{"compound": "α-Al2O3", "space_group": "R-3c", "system": "interstitial N, charge +2, spin 1/2, about C1 symmetry", "method": "HSE06", "remark": "a lower, rearranged state exists", "total spin population on the Al atoms [electrons]": 0.03, "total spin population on the N atoms [electrons]": 0.68, "total spin population on the O atoms [electrons]": 0.29}
{"compound": "wurtzite AlN", "space_group": "P63mc", "system": "vacancy of Al next to interstitial H, charge -1, spin 1/2, about Cs symmetry", "method": "HSE06", "total spin population on the Al atoms [electrons]": 0.00, "total spin population on the H atoms [electrons]": 0.01, "total spin population on the N atoms [electrons]": 0.99}